- B2 cobalt aluminide: DFT (LDA) repulsion by spin fluctuations μₛ 0.30